| Formula | Symmetry | Case | Functional | Remark | Relative energy E$_{rel}$ (reference: Cc ordering) [meV/atom] |
|---|---|---|---|---|---|
| YGaAlN$_{3}$ | No. 4 | - | GGA-PBE | doubtful: it includes the strain energy of another functional's geometry | -0.435 |
| MgZn$_{3}$O$_{4}$ | No. 7 | - | HSE | doubtful: it includes the strain energy of another functional's geometry | -0.168 |
| SnSi$_{2}$Ge$_{3}$ | No. 8 | ordered Imm2 structure | GGA-PBEsol | - | 3.193 |
| TiMoN2 | Pmma | - | MACE-MPA-0 (machine-learned potential) | - | 9.164 |
| Cu2SnS3 | Cm | Cm order | LAK | doubtful: it includes the strain energy of another functional's geometry | 79.46 |
| Nb$_{2}$AsP | No. 8 | - | GGA-PBEsol | - | 5.077 |
| CrMoN$_{2}$ | No. 164 | P$\bar{3}$m1-ordered, unlike-pair fraction 25% | r²SCAN | doubtful: it includes the strain energy of another functional's geometry | 9.481 |